Computed values

DFT-r2SCAN gives ZrPtSn(110) (space group F-43m, cubic) (t_film = 11.3 Å) a mean nearest-neighbor separation of 2.698 Å, a film thickness t from the outermost nuclear positions of 9.437 Å and a smallest interatomic separation of 2.597 Å.
DFT-PBEsol gives the (100) surface of MgAg3 (space group I4/mmm) (10.2 Å film) a surface energy per unit area of 1.14 J m-2.
DFT-r2SCAN gives the (11-20) surface of FeCo2 (space group P-6m2) (3.7 Å film) a work function φ of 4.25 eV.
PBE+D3(BJ) predicts that an ultrathin sheet of Hf2ZrS2Se4 (space group Cm, monoclinic) (N = 2 layers) has an ionization energy of 5.59 eV.
DFT-PBEsol gives TiVO4 (space group Cmmm, orthorhombic) an electronic density of states near the Fermi level (within about 0.2 eV) of 0.481 states/eV per atom, a spin polarization near EF of 99.51 % and a highest spin moment of any atom of 0.921 μB.
DFT-PBEsol predicts that the (111) face of cesium hexachloroiridate(IV) (Cs2IrCl6) (space group Fm-3m, cubic) (t_film = 17.5 Å) has a surface energy per unit area of 0.08 J m-2.
DFT-r2SCAN predicts that the (100) face of clinocervantite (antimony tetroxide) (t_film = 8.7 Å) has a work function φ of 5.33 eV.
PBE+D3(BJ) gives ZrTiSe3Te (space group Pm) an a-axis length of 6.141 Å, a unit-cell edge length b of 3.624 Å, a lattice constant c of 6.347 Å, a crystal density of 5.920 g/cm^3, a mean nearest-neighbor separation of 2.618 Å and a lattice parameter β (conventional cell) of 90.10 deg.